Calculated properties

Calculations on the point defect Nb_Mo in 2H-MoS₂ in P6₃/mmc, hexagonal with DD-RSH-CAM (remark: may be too deep; less sure for a partly filled d or f shell; this method missed its lab check) yield an ε(0/−1) − Ev of 0.16 eV and an Ec − ε(0/−1) of 1.30 eV. Calculations on the reaction O-H* + Ru(EtCp)2 → O-Ru(EtCp)* + EtCpH (Ru(EtCp)2 = bis(ethylcyclopentadienyl)ruthenium) at a full inhibitor layer of bis(dimethylamino)dimethylsilane (bound by SiMe2(NMe2)2 + H* → SiC4H12N* + C2H7N; 2.0 per nm²) on β-Si₃N₄(0001) with 6.0 OH/nm² and 6.0 NH/nm² (1.50 nm² cell) with rev-vdW-DF2//r2SCAN+rVV10 (remark: not checked against measurements; from a constrained structure, not a true saddle; the slab has a lower form) yield an apparent activation energy relative to the separated reactants of 3.69 eV, an activation energy Ea referenced to the adsorbed state of 4.22 eV and a transition-state destabilization by the inhibitor (positive if raised), inhibited minus uninhibited surface at their respective best sites of 2.84 eV. With rev-vdW-DF2, we obtain for the dissociation of adsorbed WOBr into adsorbed WBr and O on W(110) (remark: this method missed its lab check; further bonds break past the saddle) a reaction barrier measured from the adsorbed reactant of 1.04 eV. With ωB97M-V//PBE0-D3(BJ), we obtain for the gas-phase reaction CH3CH2NHCH3 → CH3NH2 + C2H4 (remark: not checked against measurements) a molar enthalpy of reaction at 298 K of 80.1 kJ mol⁻¹. Calculations on Mo(CO)6 adsorbed on bare NiAl(110) slab (0.92 nm² cell) with r2SCAN+rVV10 yield a d(C_ads–Ni_surf), shortest of 1.79 Å, a d(O_ads–Al_surf), shortest of 2.03 Å, a d(C_ads–Al_surf), shortest of 2.31 Å, a maximum Mo-C bond elongation upon adsorption of 10 % and a Bader charge of the adsorbate of -1.46 e. With PBEsol, we obtain for rutile TiO2 with 1 Si for Ti in 16 formula units (stress-free, space group Fmm2) (remark: not checked against measurements) a calculated VBM–CBM gap of 1.8 eV. Calculations on O₂ as a molecular interstitial in an amorphous InGaZnO₄ model obtained by cooling at 3 K ps⁻¹ (charge 0, as a triplet O2 molecule, with O bonded to no metal, and O bonded to no metal) with r2SCAN (remark: a learned potential made the glass) yield an O–O bond distance of 1.205 Å, a highest harmonic LVM wavenumber of the defect in a rigid host of 1580 cm-1 and a Bader charge averaged over those O atoms of -0.05 e. With rev-vdW-DF2, we obtain for O3 adsorbed on Ir(111) precovered with 1.9 acac per nm² (1.61 nm² cell, acac: acetylacetonate) (remark: an adsorbed state may be short-lived; it may split as it lands) a net adsorbate charge (Bader partitioning of the electron density) of -0.89 e, an adsorption-induced work function shift Δφ of 0.18 eV and a highest harmonic vibrational frequency of the adsorbate of 716 cm-1. Calculations on a Fᵢ-Oᵢ pair in 4H-CSi (4H polytype, charge +1, Cs symmetry, local vibrational mode: the only one, mainly a stretch of C-O) with r2SCAN yield a kinetic energy distribution (KED) fraction for one carbon atom 1.39 Å from the defect's oxygen of 0.52, a mode kinetic energy fraction on the defect O of 0.44 and a vibration angle of the defect's O atom with respect to the c-axis of 68 deg. Calculations on a neutral Al atom on Si's site in chlorine-passivated silicon (001) surface with 2×1 periodicity (2.36 nm² cell) with RPBE//r2SCAN+rVV10 (remark: r2SCAN+rVV10 missed its lab check) yield an energy change on moving the atom from the ninth to the sixth layer of -0.03 eV and a segregation energy from the ninth atomic layer to the top atomic layer, with that site's Cl gone to the gas as ½ Cl2 (negative if favourable) of 1.12 eV. With LDA on r2SCAN geometries, we obtain for slip by 1/2[11̄0] on the (111) plane in AsB in F4̄3m, cubic (in the shuffle set, under 2% compressive biaxial strain in the plane) (remark: not checked against measurements) an unstable SFE with out-of-plane relaxation only of 3028 mJ/m². With r2SCAN+rVV10, we obtain for perovskite SrTiO₃:Sc,Ta (1 Sc_Ti + 1 Ta_Ti per 8 f.u.) (lowest arrangement found, stress-free, space group P1, pseudocubic axes a ≤ b ≤ c) (remark: not checked against measurements; functionals give different space groups) an a-axis length of 3.930 Å, a unit cell parameter b of 3.930 Å, a c lattice parameter of 3.934 Å, a V per formula unit of 60.76 Å^3, a mean interoctahedral B–X–B bond angle of 168.8 deg and a maximum lattice angle deviation from 90° of 0.2 deg. Calculations on CH₃OH on Si-terminated tetragonal WSi₂(112) with detailed balance with unit sticking on r2SCAN+rVV10//rev-vdW-DF2 (remark: the same calculation in rev-vdW-DF2 missed its lab check on binding energies) yield a common logarithm of the desorption rate coefficient k_des in s⁻¹ at 200 °C of 7.7, a common logarithm of the desorption rate coefficient k_des in s⁻¹ at 300 °C of 9.1 and a common logarithm of the desorption rate coefficient k_des in s⁻¹ at 400 °C of 10.0. With RPBE//rev-vdW-DF2, we obtain for the reaction CH2CHCCH2O* + O* → CHCHCCH2O* + OH* on Ru(10-15) (remark: not checked against measurements) a reaction energy for separately adsorbed reactants and products of 0.05 eV. With transition-state theory on r2SCAN+rVV10, we obtain for aniline adsorbed on Si0.5Ge0.5(100), with OH on each dimer's Si and H on its Ge, on alternate sides of the row (1.22 nm² cell, gas at 10 Pa) (remark: not checked against measurements; one random arrangement of the alloy) a log10(equilibrium coverage) of the molecularly adsorbed species at 250 °C, as a fraction of sites and with reactions neglected of -6.9. With r2SCAN+rVV10, we obtain for fluorinated bixbyite In2O3(111), with 3.4 bridging F per nm² (remark: a thin slab's edges, which may be those of its other face) a valence-band maximum (VBM) referenced to the vacuum level of -7.25 eV and an energy of the bottom of the conduction band, with the vacuum level as zero of -5.48 eV. Calculations on (cyclopentadienyl)tris(dimethylamido)hafnium adsorbed on a full inhibitor layer of 1,3-dimethylimidazol-2-ylidene (bound by IMe + H* → C5H9N2*; 0.8 per nm²) on amorphous HfO2 with 6.7 OH per nm² (1.19 nm² cell) with transition-state theory on r2SCAN+rVV10 (remark: not checked against measurements; it binds more strongly between the inhibitors; one patch of a glass that a learned potential made; with estimated vibrations) yield an Arrhenius Ea for molecular desorption at 250 °C of 1.32 eV, a log10 of the attempt frequency for molecular desorption in s⁻¹ at 250 °C of 24.1, a base-10 logarithm of the rate constant for desorption of the intact molecule in s⁻¹ at 150 °C of 8.4 and a base-10 logarithm of the rate constant for desorption of the intact molecule in s⁻¹ at 250 °C of 11.4. With r2SCAN with HSE06 band edges + a hydrogenic model with r2SCAN's band mass, we obtain for the point defect Y_Zn in zinc-blende SeZn in F4̄3m, cubic (in the growth that favours it most, with chemical potentials relative to the elements of -2.95 eV for Y and 0 eV for Zn) (remark: not checked against measurements) an energy of formation for net charge 0 with the electron chemical potential at the VBM of 2.28 eV. Calculations on the gas-phase reaction SiCl3(CH2CH2CH3) + Si(NH2)(OSiH3)3 → SiCl2(NH2)(CH2CH2CH3) + SiCl(OSiH3)3 (second reactant: a molecular model of an amino group on oxide; surface modeled: silicon oxynitride) with ωB97X-D3(BJ) yield an interatomic distance R(Si-N) of the newly created bond in the first product of 1.70 Å, a Mayer bond order of the new Si-N bond in the first product of 1.28, a first product's Hirshfeld charge on silicon of 0.40 e, a length of the newly formed Si–Cl bond in the second product of 2.06 Å, a Si–Cl Mayer bond order in the second product (new bond) of 1.12 and a Si Hirshfeld charge (reaction site, product 2) of 0.57 e. With r2SCAN+rVV10 on rev-vdW-DF2 geometries, we obtain for an ordered monolayer of the aminosilane C22H49NSi (O-H* + R-SiMe2(NMe2) → O-SiMe2R* + HNMe2, R = octadecyl) on α-cristobalite SiO₂(101) surface with 4.9 single silanol groups per nm² (2.45 molecules per nm², 2 per cell) (remark: not checked against measurements) a ΔE_rxn per molecule (vs uncoated surface + gas, negative if favourable) of -2.09 eV. With RPBE//r2SCAN+rVV10, we obtain for the reaction O-H* + Sn(iPr)(NMe2)3 → O-Sn(iPr)(NMe2)2* + HNMe2 (first ligand exchange) on hydroxylated wz-ZnO(0001) with 5.6 bridging OH per nm² (1.08 nm² cell) (remark: not checked against measurements; the polar slab has an unscreened field) a ΔE_ads before reaction (negative if bound) of 0.65 eV, a ΔE_rxn from the separated reactants to the separated products of -0.29 eV, a ΔE_rxn from the separated reactants to the separated products, at the most favourable site found of 0.14 eV, an energy of reaction from isolated reactants to adsorbed products, before any product desorbs of 0.17 eV and a desorption energy of the gaseous product of -0.45 eV. With PBE0-D3(BJ)//ωB97X-D3(BJ), we obtain for the gas-phase ion-pair formation e⁻ + SiMe2Br → SiMeBr⁺ + CH3⁻ + e⁻ (remark: not checked against measurements) a 0 K thermochemical limit for the reaction of 10.90 eV. Calculations on wurtzite-structure GaN containing 33.3 at.% magnesium and 16.7 at.% niobium relative to total cations (stress-free, one quasi-random Ga24Mg16Nb8N48 cell) with LDA (remark: the same calculation in HSE06 missed its lab check) yield a calculated VBM–CBM gap (counting any defect levels) of 1.2 eV. Calculations on the gas-phase reaction [Sr(NEtMe)2]2 → 2 Sr(NEtMe)2 with a collision-limit estimate on PBE0-D3(BJ) (remark: not checked against measurements) yield a log10 of the upper-bound first-order rate constant (s⁻¹) in the high-pressure limit at 200 °C of -6.5, a log10 of the upper-bound first-order rate constant (s⁻¹) in the high-pressure limit at 300 °C of -1.9 and a log10 of the upper-bound first-order rate constant (s⁻¹) in the high-pressure limit at 400 °C of 1.2.